DFT results

RPBE ΔSCF on r2SCAN+rVV10 geometries run on O-covered Ir(111) (0.25 ML, fcc sites, 2×2), C atom (bonded to 3 H and Si; one of 3 alike) of intact adsorbed SiMe3F, coverage 0.98 × 10¹⁴ cm⁻² (remark: its lab check passed, but had no case like this; the hole is probably overscreened in this small cell) finished: EB(C 1s) (EF = 0, calibrated to one experimental line) = 284.11 eV